CoAuPb4 (space group I422) was studied in SevenNet-l3i5 (machine-learned potential), where its mean atomic volume equals 24.7 Å3/atom.
Within HSE06@PBE, the (110) surface of diamond (carbon) (d_slab = 3.8 Å, hydrogen termination) is found to have a conduction band minimum below the vacuum level of 0.91 eV.
Within DFT (r2SCAN), S4Se4Sn3Ti (space group No. 12) (remark: doubtful: the average over energy may be far from the value at the Fermi level itself, and can even change the other way) is found to have a DOS near E_F (about ±0.4 eV) of 0.157 states/eV per atom.
Within DFT-PBE, the (110) surface of orthorhombic tridymite (silicon dioxide) (space group No. 20) (4.4 Å thick film) (remark: doubtful: it includes the strain energy of another functional's geometry) is found to have a surface energy per unit area of 0.55 J/m². Experimentally, SiO2 (amorphous) has a mean surface energy of 0.26 J/m² (siloxane (Si-O-Si) surface).
Within optB86b-vdW, a slab cut parallel to the (001) plane of Cu (copper) (around 11 angstroms thick, outermost copper swapped out for palladium) is found to have a work function Φ of 5.37 eV.
Within DFT (r2SCAN), neutral v_P (site 1 of 2) in Ga2NP (space group No. 156) (supercell size: 32 atoms, reference: pure elements) is found to have a ΔE_f of 2.01 eV.
The (110) surface of rock-salt InN (space group Fm-3m) (6.6 Å film) was studied in DFT-PBEsol, where its mean NN distance equals 2.213 Å, its extent of the slab's atomic coordinates along the surface normal equals 4.821 Å and its smallest interatomic separation equals 2.182 Å.
Within DFT-PBEsol, GeMoSi5W2(010) surface (space group No. 8) (4.5 Å thick film) is found to have a DOS near E_F (about ±0.2 eV) of 0.528 states/eV per atom.
Within DFT-PBE, C49 zirconium disilicide(110) surface (14.3 Å thick film) is found to have a DOS near E_F (about ±0.2 eV) of 0.342 states/eV per atom.
Within DFT-PBEsol, Cu2GaSr(11-20) surface (space group No. 166) (4.2 Å thick film) is found to have a work function Φ of 3.31 eV.
ordered Al0.25In0.5Ga0.25N (space group No. 8) was studied in hybrid DFT (HSE06), where its calculated energy gap equals 1.81 eV.
Within PET-OMat-S (machine-learned potential), Sn2SiGe3 (space group P3m1) is found to have a bulk modulus K of 51 GPa.
Li_Mn in a sheet of MnBr2 (manganese bromide) (25% Li doping) was studied in DFT (r2SCAN), where its net spin magnetic moment per cell equals 14 μB and its maximum local spin moment equals 4.258 μB.
Within WC, Sb_Cd (site 2 of 2) in AlCdGaS4 (space group No. 3) (1 out of 4) (remark: doubtful) is found to have a net spin magnetic moment per cell of 0.154 μB and a maximum local spin moment of 0.085 μB.
ordered Sn0.25Ge0.25Si0.5O2 (space group No. 5) was studied in DFT-PBEsol, where its hole conductivity effective mass (directional harmonic mean) equals 3.395 m_e, its shear modulus (VRH average) equals 21.52 GPa, its VRH Young's modulus equals 42.32 GPa, its maximum phonon frequency at Γ (simulation cell) equals 1073 cm^-1, its ΔH_mix relative to GeSiO4 (C2221) and SnSiO4 (C2221) equals 0.717 meV atom⁻¹ and its Poisson's ratio (Voigt–Reuss–Hill average) equals -0.017.
Within DFT (LDA), Nb_Ta in C15 Co2Ta (space group No. 227) (1 out of 8) (remark: doubtful: it includes the strain energy of another functional's geometry) is found to have a substitution energy E_sub of 0.19 eV.
Within DFT-PBE, ordered Hg0.5Zn0.5Te(11-20) surface (space group No. 160) (9.1 Å thick film) is found to have a calculated smallest valence-to-conduction band gap at the same k-point of 1.015 eV.
Within hybrid DFT (HSE06), the (100) surface of nadorite (ClO2PbSb) (11.4 Å thick film) is found to have an ionization potential of 6.76 eV.
Ta2AsP (space group Imm2) was studied in PET-OMat-S (machine-learned potential) (remark: without LO-TO splitting), where its maximum zone-center phonon frequency (no LO-TO splitting) equals 377 cm^-1.
GeMnSn (space group No. 129) was studied in WC (remark: not the ground state), where its DOS near E_F (about ±0.2 eV) equals 0.671 states/eV per atom, its spin polarization around the Fermi energy equals -30.82 % and its maximum local spin moment equals 3.047 μB.
Within DFT (r2SCAN), w-aluminum nitride(10-10) surface (8.1 Å thick film) is found to have an ionization potential of 5.81 eV. When AlN (P63mc) is measured, the ionisation energy is 9.5 eV (air-exposed epitaxial film, unchanged after sputter and anneal, synchrotron ARUPS).
The (100) surface of NbSiAs (space group P4/nmm) (6.9 Å film) was studied in DFT-PBE, where its work function Φ equals 4.46 eV.
Ga3AlIn2N6 (space group P31m) was studied in PBEsol0 (remark: doubtful: it includes the strain energy of another functional's geometry), where its ΔH_mix relative to GaAlN2 (P3m1) and GaInN2 (P3m1) equals -19.03 meV atom⁻¹.
Neutral Ge_Au in AuGeSc (space group No. 186) (supercell size: 36 atoms, reference: pure elements) was studied in DFT-PBE, where its ΔE_f equals 1.88 eV.